Formula & Space group & Case & Functional & Remark & Debye temperature from elastic wave velocities [K] \\
\hline
monoclinic Mg$_{4}$HgCdS$_{2}$Te$_{3}$Se & Cm, #8 & 1/1 superlattice & PET-OMAD-S (machine-learned potential) & - & 187.2 \\
triclinic KRbH$_{2}$S$_{2}$O$_{6}$ & P1, #1 & 1/1 superlattice & MACE-MPA-0+D3(BJ) (machine-learned potential) & - & 282.3 \\
trigonal In$_{2}$BiYO$_{6}$ & P$\bar{3}$m1, #164 & 1/1 superlattice & MACE-MPA-0 (machine-learned potential) & - & 370.9 \\
tetragonal Si$_{2}$SnGe & P$\bar{4}$m2, #115 & 3/3 superlattice & DFT-r2SCAN & - & 393.2 \\
monoclinic SrSbO$_{2}$Br & P2$_{1}$/m, #11 & - & MACE-MPA-0 (machine-learned potential) & - & 222.6 \\
YLu & P-3m1 & 2 + 2 superlattice & DFT-PBEsol & - & 218.6 \\
orthorhombic InCuSeS & Pmm2, #25 & 1/1 superlattice & DFT (LDA) & - & 259.4 \\
CrV2C & Cmcm & - & SevenNet-0 (machine-learned potential) & doubtful: it relaxed to a cell whose proportions differ from the given one's by over 8% & 462.5 \\